At the r2SCAN meta-GGA level, Se on F's site in CaF2 (Fm-3m) shows a minimum Se–F interatomic distance in charge state +5 of 1.85 Å, an off-center displacement of Se (charge state +5) of 2.14 Å, a minimum Se–F interatomic distance in charge state +3 of 1.97 Å, an off-center displacement of Se (charge state +3) of 1.79 Å, a minimum Se–F interatomic distance in charge state +2 of 1.98 Å and an off-center displacement of Se (charge state +2) of 1.60 Å.